Calculated properties

bixbyite In2O3, V_{In}-Hf_{In} complex, charge -1, spin 1/2, on the In site with 6 O at a mean 2.18 Å and the In site with 6 O at a mean 2.19 Å, about C1 symmetry, nucleus: O with 4 In at 2.16 to 2.22 Å, 2.66 Å from the atom with the most spin; PBEsol on HSE06 geometries (remark: this charge is never the stable one); ¹⁷O isotropic hyperfine coupling constant -1.43 MHz; anisotropic part b of the ¹⁷O hyperfine interaction (A∥ = a_iso + 2b) -14.2 MHz; local spin population from Voronoi analysis 0.087 electrons
aqueous [SbOF4(OH)]²⁻/[SbF4(OH)]²⁻ couple (2 H⁺ and 2 e⁻ consumed, H2O released); PBE0-D3(BJ)/SMD//B3LYP-D4 with 12 explicit outer waters (remark: the method's mean absolute error on like measurements is 0.19 V); standard half-cell reduction potential versus SHE 0.67 V
gallium zinc oxide (amorphous, 2 Ga per 1 Zn), Zn atom (bonded to 3 O and 1 H; to 3 O without the defect; 1.73 Å from the defect) at interstitial H (charge -1; as H on metal; nearest metals Zn at 1.7 Å, Zn at 1.7 Å, Ga at 2.5 Å, Ga at 3.1 Å and Ga at 3.3 Å); DFT-r2SCAN (remark: not checked against measurements; a learned potential made the glass; usually not the lowest form at this charge; includes a lasting rearrangement of the glass; without the cell's charged background, about 0.2 eV higher per unit of positive charge; with the core hole its sign may differ); initial-state ΔBE(Zn 1s) vs. the Zn mean in the defect-free film 0.21 eV; Zn 1s binding energy shift without final-state effects, relative to the same atom in the absence of the defect -0.56 eV
a free-standing (001) film of 6 cation layers cut from polar orthorhombic (Pca21) ZrO2, polar axis c, 1×2 cell, with 2 × (OH⁻ added on the positive face and H⁺ added on the negative face), doped with 1 Y for Zr and 1 interstitial H per 53 Å² cell, dopants in the outermost cation layer at the polarization's negative face; PBEsol on r²SCAN+rVV10 geometries (remark: not checked against measurements); doping energy with bixbyite Y2O3 and H2O as reservoirs and monoclinic ZrO2 as product phase -1.417 eV per Y
TaCp(CO)3 adsorbed on N-terminated ε-TaN(10-11); rev-vdW-DF2 (remark: some starts fell apart, so it may be short-lived); shortest adsorbate-to-substrate Ta–N bond distance 2.19 Å; shortest Ta-Ta bond length at the adsorbate/surface interface 2.82 Å; shortest adsorbate-to-substrate C–Ta bond distance 2.18 Å; shortest adsorbate-to-substrate O–Ta bond distance 2.03 Å; longest Ta–C bond in the adsorbed species 2.40 Å; largest C-C bond length inside the adsorbate 1.43 Å
Si(001)-(2×1):Br, neutral S atom on Si's site, 2.36 nm² simulation cell; HSE06-D3(BJ)//r²SCAN+rVV10 (remark: r2SCAN+rVV10 missed its lab check); ΔE(9→4) between dimer rows, negative when favorable 0.08 eV; E(layer 4, under a dimer row) − E(layer 9) -0.14 eV; segregation energy to the 6th atomic layer from the 9th (negative = energetically favored) -0.02 eV
gas-phase reaction of RhCl3 with Cl2 giving the oxidative-addition product RhCl5; ωB97M-V//ωB97X-D3(BJ) (remark: this method missed its lab check on activation energies; a ground state's spin is unsure; spin-contaminated); enthalpy of the singlet transition state relative to the separated reactants at 298 K 63.7 kJ mol⁻¹
monoclinic HfO2(001) on amorphous SiO2, O atom (bonded to 3 Si at 1.79 to 1.84 Å; 3.9 Å from the defect's centre; 4.8 Å into the amorphous SiO2 from the other interface) at an O vacancy (charge +2; 6.2 Å into the amorphous SiO2 from the interface) in a stack; HSE06 ΔSCF (remark: atoms' shifts narrowly missed their lab check; one small model of the interface; includes a wider rearrangement of the stack; not converged with the cell's size; includes this model's interface dipole); shift in the oxygen 1s binding energy from its average in the interior of the monoclinic HfO2 in the structure without the defect 4.28 eV
gas-phase reaction HfH3Cl + H2 → HfH4 + HCl; collision-limit rate theory on CCSD(T)//ωB97X-D3(BJ) (remark: the same calculation in ωB97M-V missed its lab check on rates; no saddle was found, and the real rate may be far lower); log10 of an upper limit on the rate constant (cm³ molecule⁻¹ s⁻¹) at 100 °C in the high-pressure limit -39.2; log10 of an upper limit on the rate constant (cm³ molecule⁻¹ s⁻¹) at 200 °C in the high-pressure limit -32.8; log10 of an upper limit on the rate constant (cm³ molecule⁻¹ s⁻¹) at 300 °C in the high-pressure limit -28.6; log10 of an upper limit on the rate constant (cm³ molecule⁻¹ s⁻¹) at 400 °C in the high-pressure limit -25.7
cubic BN (F-43m) with Be at 3.12% of the B positions and a dopant density of 2.7 × 10²¹ /cm³, neutral dopants on a regular lattice, r2SCAN cell of the dopant-free crystal; DFT-r2SCAN (remark: the same calculation in HSE06 missed its lab check); SOC correction to m*_opt for the undoped host with rigid bands filled to the same hole density 1 %
Ru [Fm-3m, No. 225], pure shear stress on the (001) plane in the [100] direction; RPBE (remark: past the first instability in r2SCAN); shear component of the Cauchy stress at an imposed shear strain of 7% 15.8 GPa; shear component of the Cauchy stress at an imposed shear strain of 10.5% 22.6 GPa; shear component of the Cauchy stress at an imposed shear strain of 14% 27.9 GPa; shear component of the Cauchy stress at an imposed shear strain of 17.5% 31.9 GPa; shear component of the Cauchy stress at an imposed shear strain of 21% 33.8 GPa; shear component of the Cauchy stress at an imposed shear strain of 22.8% 33.6 GPa
decomposition of adsorbed Ni(CH3N(CH2)CH2CH2N(CH3)CH3) to an adsorbed Ni atom and adsorbed CH3N(CH2)CH2CH2N(CH3)CH3 on the Al-terminated (10-11) surface of Ni2Al3; harmonic transition-state theory on rev-vdW-DF2 (remark: this method missed its lab check on barriers; the surface itself rearranges; a lower minimum than the products' lies just after the saddle); log10 of the site-normalized backward rate constant in s⁻¹ at unit coverages, 300 °C 3.7
amorphous Al2SiO5, reaction Al-O + HCl → Al-Cl + H-O of one molecule with one Al-O bond, at one 1.92 Å bond picked for a low transition state, with the attacked Al bonded to 5 O, and the leaving O to 3 Al at angles of 124° and 127° to the bond; r²SCAN+rVV10 (remark: this method missed its lab check on reaction energies; a learned potential made the glass; the search is unsure in glasses with a metal); ΔrG at 25 °C and gas partial pressures of 1 bar each -0.39 eV; ΔrG at 400 °C and gas partial pressures of 1 bar each 0.21 eV; ΔrG at 900 °C and gas partial pressures of 1 bar each 0.99 eV
a free-standing (111) film of 6 cation layers cut from polar orthorhombic (Pca21) HfO2, polar axis c, with 1 × (OH⁻ added on the positive face and H⁺ added on the negative face), doped with 2 Gd for Hf and 1 O vacancy per 45 Å² cell, dopants in the outermost cation layer at the polarization's positive face; LDA on r²SCAN+rVV10 geometries (remark: not checked against measurements; includes a lasting rearrangement of the host; sensitive to the arrangement of H); E_vac offset change vs. undoped film (P+ face minus P− face) -0.92 eV
Ca-Si co-doped h-BN-like GaN (16.7% Ca, 16.7% Si of cation sites), constrained to be planar, wz (0001) in-plane lattice, ε∥ = 0%, 1 SQS, Ga32Ca8Si8N48; DFT-r2SCAN (remark: not checked against measurements); energy relative to the wurtzite film 496.4 meV per formula unit
unmodified copper (110), ordered monolayer of the phosphonic acid C10H6F17O3P (R-PO(OH)2 → RPO3H* + ½ H2, R = 1H,1H,2H,2H-perfluorodecyl), molecular coverage 3.19 nm⁻², 2 per periodic cell; r²SCAN+rVV10 on rev-vdW-DF2 geometries (remark: this kind of calculation missed its lab check; such changes were mostly too negative; a thicker slab binds a little more weakly); WF shift vs. uncoated substrate 0.25 eV